When Hf4GeC2P (space group P-6m2) is calculated with PET-OMat-S (machine-learned potential), the bulk modulus is 164 GPa. When In substituting for Ge (8-fold site) in Sr5Ge3 (space group I4/mcm) (1 in 12) is calculated with rVV10 (remark: doubtful: it includes the strain energy of another functional's geometry), the energy of substitution is 0.53 eV. We ran DFT-r2SCAN on face-centered cubic rhodium metal and found that its electronic density of states near the Fermi level (within about 0.4 eV) is 1.335 states/eV per atom. We ran optPBE-vdW on the (001) face of FeTlBr3 (space group Pnma) (22.6 Å film) (remark: doubtful: it includes the strain energy of another functional's geometry) and found that its surface energy is 0.24 J/m^2.